* MoReS4, 2D slab, biaxial in-plane strain ε = +2.4%: RPBE mean density of states in a window of roughly ±0.2 eV centred on EF 0.447 states/eV per atom
* ordered Hf0.5Zr0.5W0.5Mo1.5 (#160), (0001) biaxial strain, ε = +3%: PBEsol mean density of states in a window of roughly ±0.2 eV centred on EF 0.525 states/eV per atom, strain energy 28.32 meV per atom, average in-plane stress (tensile positive) 8.267 GPa